Formula  Symmetry  Method  Result
Cd3In3P3SeS2  Cm  HSE06  mean distance from S to its 4 nearest neighbours 2.569 Å; mean distance from Se to its 4 nearest neighbours 2.663 Å
Cu2CdGeSe3S  P1  r2SCAN  mean distance from S to its 4 nearest neighbours 2.346 Å
BeMg3SeS3  Cm  r2SCAN  mean distance from S to its 4 nearest neighbours 2.390 Å
Cd5ZnTe3SSe2  Cm  HSE06  mean distance from S to its 4 nearest neighbours 2.546 Å; mean distance from Te to its 4 nearest neighbours 2.796 Å
Mg2BeHgZn2Te4S2  P1  r2SCAN  mean distance from S to its 4 nearest neighbours 2.432 Å
AgCd2GaSeS3  Cm  r2SCAN  mean distance from S to its 4 nearest neighbours 2.488 Å; mean distance from Se to its 4 nearest neighbours 2.592 Å
Mg5SeS2Te2  Imm2  r2SCAN  mean distance from S to its 4 nearest neighbours 2.488 Å
Zn2Hf2S5O  P1  r2SCAN  mean distance from S to its 4 nearest neighbours 2.563 Å
Cu4Zn2Si2Se7S  Pm  HSE06  mean distance from S to its 4 nearest neighbours 2.284 Å; mean distance from Se to its 4 nearest neighbours 2.414 Å
MgHg2ZnTe3S  Cm  HSE06  mean distance from S to its 4 nearest neighbours 2.522 Å; mean distance from Te to its 4 nearest neighbours 2.778 Å
Ag2ZnGeSe2S2  C2  r2SCAN  mean distance from S to its 4 nearest neighbours 2.411 Å; mean distance from Se to its 4 nearest neighbours 2.552 Å
Zr2Te4SeS  Pm  r²SCAN+D3(BJ)  mean distance from S to its 4 nearest neighbours 2.739 Å; mean distance from Se to its 4 nearest neighbours 2.784 Å
MgCd3Te2S2  Fmm2  HSE06  mean distance from S to its 4 nearest neighbours 2.572 Å
Zn3CdO2S2  C2  r2SCAN  mean distance from S to its 4 nearest neighbours 2.378 Å
Cu3TaSe2STe  Cm  r2SCAN  mean distance from S to its 4 nearest neighbours 2.326 Å; mean distance from Se to its 4 nearest neighbours 2.460 Å
Cu2ZnSiSeSTe2  Cm  HSE06  mean distance from S to its 4 nearest neighbours 2.317 Å; mean distance from Se to its 4 nearest neighbours 2.457 Å
Cu2ZnGeS3Te  Cm  r2SCAN  mean distance from S to its 4 nearest neighbours 2.313 Å
Li2Ga2Se3S  C2  r2SCAN  mean distance from S to its 4 nearest neighbours 2.367 Å; mean distance from Se to its 4 nearest neighbours 2.478 Å
CdHg2ZnTeS3  Amm2  r2SCAN  mean distance from S to its 4 nearest neighbours 2.541 Å
Cu2HgGeS3Se  Cm  r2SCAN  mean distance from S to its 4 nearest neighbours 2.357 Å
CdZn2S3  Cc  HSE06  mean distance from S to its 4 nearest neighbours 2.417 Å
RbNa2AgSO  Pmn21  r2SCAN  mean distance from S to its 4 nearest neighbours 2.585 Å
AgHg2GaSe2S2  Fmm2  r2SCAN  mean distance from S to its 4 nearest neighbours 2.506 Å
La4Se3SAt4  Cm  r²SCAN+D3(BJ)  mean distance from S to its 4 nearest neighbours 2.893 Å; mean distance from Se to its 4 nearest neighbours 2.945 Å
AgHg2InSeS3  Cm  r2SCAN  mean distance from S to its 4 nearest neighbours 2.546 Å; mean distance from Se to its 4 nearest neighbours 2.652 Å
RbKNa2SeS  Imm2  r2SCAN  mean distance from S to its 4 nearest neighbours 2.815 Å
ordered SnSe0.25S0.75  Cm  PBEsol  mean distance from S to its 4 nearest neighbours 2.718 Å; mean distance from Se to its 4 nearest neighbours 2.819 Å
Bi2In2S3O3  P1  r2SCAN  mean distance from S to its 4 nearest neighbours 2.736 Å
Rh4As4Se3S  Cm  r2SCAN  mean distance from S to its 4 nearest neighbours 2.441 Å; mean distance from Se to its 4 nearest neighbours 2.488 Å
Cu2GaAlSe3S  P1  HSE06  mean distance from S to its 4 nearest neighbours 2.306 Å
Mg2CdZnSe2S2  Amm2  r2SCAN  mean distance from S to its 4 nearest neighbours 2.467 Å
Li2Ga2SeSTe2  P1  HSE06  mean distance from S to its 4 nearest neighbours 2.377 Å